- Al1 In1 Zr8 (P4/m, #83): PBEsol formation energy -0.2 eV per atom
- Cu1 Ni1 Zn2 (P4/mmm, #123): r²SCAN (remark: without LO-TO splitting) highest-frequency Γ mode without LO–TO splitting 246 cm^-1
- Cu2 Mg3 Zn1 (Cmmm, #65): MS-PBEl (remark: doubtful: it includes the strain energy of another functional's geometry) formation energy -0.1 eV per atom
- Te4AsP3Se2 (Cm): rVV10 (remark: without LO-TO splitting) highest-frequency Γ mode without LO–TO splitting 281 cm^-1
- L12 MnNi₃ (Pm-3m, #221), -1% uniaxial strain along [110]: MEAM (force field) wavenumber of the lowest-lying optical phonon at the Brillouin zone centre (negative if imaginary) 212.0 cm^-1
- As1 N1 Nb3 (Pm-3m, #221): r²SCAN near-Fermi-level density of states (DOS, window half-width ≈ 0.2 eV) 0.344 states/eV per atom, direction-averaged Drude plasma frequency 4.663 eV, mean ρ_0 × λ over crystal directions 14.83 10⁻¹⁶ Ω m²
- Ga7NP6 (R3m): PBE0-1/3 calculated band-gap energy 1.5 eV
- Ti3MoNi2 (P4/mmm): SOGGA volume per atom 14 Å³/atom
- Ca1 In4 Sb2 (C2/m, #12): r²SCAN near-Fermi-level density of states (DOS, window half-width ≈ 0.4 eV) 0.453 states/eV per atom, Γ-point frequency of the computational cell's topmost phonon branch 180.4 cm^-1
- Cd1 Ga2 Ge1 O6 (P-3m1, #164): SevenNet-l3i5+D3(BJ) (machine-learned potential) wavenumber of the lowest-lying optical phonon at the Brillouin zone centre (negative if imaginary) 41.14 cm^-1
- Na2PtI6 (R-3): r2SCAN+D3(BJ) (remark: without LO-TO splitting) highest-frequency Γ mode without LO–TO splitting 178 cm^-1
- Mg1 O1 Sc2 Zr1 (P4/mmm, #123): HSE06 stiffness matrix element C33 173.7 GPa, stiffness matrix element C44 67.31 GPa, Poisson's ratio ν_H in the Hill approximation 0.252, longitudinal sound speed in the polycrystalline material 6.662 km/s, shear sound speed (polycrystalline) 3.834 km/s, Debye temperature from elastic constants 485.0 K
- Ga3 Ru2 (I4/mmm, #139), +0.75% uniaxial strain along [100]: PBEsol+DMFT maximum dynamically screened moment of a d shell in the paramagnetic state 0.050 μ_B, instantaneous d-shell moment (maximum over sites) 1.440 μ_B, quasiparticle mass enhancement factor m*/m_b 1.100
- Cr2MoIr6Zn3 (Cmmm): r²SCAN calculated density 15.73 g/cm^3, average nearest-neighbor distance 2.574 Å, a 3.904 Å, unit-cell parameter b 11.75 Å, lattice parameter c 7.130 Å, mean interatomic distance between molybdenum and its 12 nearest neighbouring atoms 2.701 Å
- Ni1 Rh1 Y2 (P4/mmm, #123): PET-OMat-S (machine-learned potential) formation energy -0.6 eV per atom
- S3 Se1 V8 (I4mm, #107): optB88-vdW (remark: doubtful: it includes the strain energy of another functional's geometry) mixing energy relative to V₂S and V₂Se in the P4/nmm structure -0.454 meV per atom